arsenopyrite-type iridium pernitride, (100)-plane biaxial strain: -1.5% by DFT (PBEsol) (remark: doubtful: two programs disagree under PBEsol) -> strain energy 13.03 meV/atom
trigonal Hf₃VS₄Te₄ [P3m1] by DFT-LDA -> near-Fermi-level density of states (DOS, window half-width ≈ 0.4 eV) 0.432 states/eV per atom, spin polarization P close to the Fermi level 19.08 %, maximum local spin moment 0.906 μB
Na2Ga2SeTe3 [Fmm2] by GLLB-SC -> effective mass of electrons 0.25 m_e
rhombohedral Hg₂Mg₃STe₄ [R3m], +2% axial strain in the [11̄00] direction by HSE06 hybrid DFT -> theoretical energy band gap 1.1 eV
monoclinic Pb₈AgCuAu₂Ni₄ [C2/m], pressurized to 3 GPa by DFT (PBEsol) -> near-Fermi-level density of states (DOS, window half-width ≈ 0.4 eV) 0.522 states/eV per atom
SbAlO3 [R3m] by HSE06 hybrid DFT -> volume 11 Å³/atom
tetragonal Zn₂Pt₂La [P4/mmm] by optB88-vdW+U -> volume 20 Å³/atom
1T-TaS2 [P-3m1], -1.5% uniaxial strain along [11-20] by rev-vdW-DF2 -> near-Fermi-level density of states (DOS, window half-width ≈ 0.2 eV) 0.475 states/eV per atom, average vF 5.487 10⁵ m/s, strain energy 2.296 meV/atom, σ (uniaxial, tension positive) -2.562 GPa
Hf2BAs [Cmcm] by DFT-LDA -> near-Fermi-level density of states (DOS, window half-width ≈ 0.2 eV) 0.352 states/eV per atom
Nb3Fe8Zn [P3m1] by HSE06 hybrid DFT (remark: not the ground state; doubtful) -> volume 14 Å³/atom
orthorhombic AsO₂ (arsenic dioxide) [Pmna] by r²SCAN+D3(BJ) -> bulk modulus K 74 GPa
rhombohedral Mn₁₂Si₅ [R32] by EV93 -> theoretical energy band gap 0.0 eV
Ga5N2PSb2 [R3m], at 7.5 GPa by r2SCAN meta-GGA -> near-Fermi-level density of states (DOS, window half-width ≈ 0.2 eV) 0.242 states/eV per atom
TiVN2 [R-3m], -2.25% biaxial strain in the (0001) plane by PET-OMat-S (machine-learned potential) -> volume 9 Å³/atom
orthorhombic AlAsO₄ (aluminium arsenate) [Cmcm] by rSCAN (remark: doubtful: it includes the strain energy of another functional's geometry) -> E_f -2.1 eV atom⁻¹ [lab value: AlAsO4 (P3121): formation enthalpy = -2.4721 eV/atom (298.15 K)]
tetragonal Cu₅AgMo₂Ti₂ [P4mm] by r2SCAN meta-GGA -> volume 14 Å³/atom
cubic TaYZnSrO₆ [F4̄3m] by DFT (PBEsol) -> theoretical energy band gap 2.4 eV
tetragonal CaNa₂Br₄ [I4/mmm] by r2SCAN meta-GGA -> hole effective mass mh* harmonically averaged over directions 1.682 m_e
monoclinic Pd₂NbZrSi₄ [Pm] by DFT (PBEsol) -> mean distance between the niobium site and the 7 closest atoms 2.620 angstrom
cubic NiMoNb₂ [Fm3̄m] by DFT (PBEsol) -> near-Fermi-level density of states (DOS, window half-width ≈ 0.2 eV) 1.169 states/eV per atom, average vF 3.322 10⁵ m/s, shear modulus (VRH average) 61.30 GPa, aggregate Young's modulus Y (VRH) 168.0 GPa, elastic stiffness c11 269.9 GPa, elastic stiffness c12 189.0 GPa
hexagonal Sn₃RuY₃Ge₂ [P6̄2m] by r2SCAN meta-GGA -> E_f -0.7 eV atom⁻¹
trigonal VMo₂Se₂Te₄ [P3m1], (0001)-plane biaxial strain: -1% by revTPSS -> maximum local spin moment 1.011 μB
tetragonal Ga₃ZnNi₄La₂ [P4̄m2], +2.4% axial strain in the [110] direction by r2SCAN meta-GGA -> volume 17 Å³/atom
trigonal Sn₃Ta₂Te₁₀ [P3̄m1], (0001)-plane biaxial strain: +3% by HSE06+D3(BJ) -> theoretical energy band gap 0.0 eV